crystal  case  functional  remark  segregation energy at the most stable site, relative to a substitutional site in bulk Mo (negative = favorable segregation) [eV]
In at the Σ3 (111)[1-10] symmetric tilt grain boundary in bcc Mo  one solute atom per 0.69 nm²  RPBE  the same calculation in r2SCAN missed its lab check  -1.08